DFT results

[DFT (r2SCAN)] Sc6Ge (Pbcm): density = 3.40 g cm⁻³, energy above the lowest-energy combination of other phases = 104 meV/atom, atomisation energy per atom = 4.25 eV atom⁻¹, density of states at the Fermi energy = 0.35 per eV per atom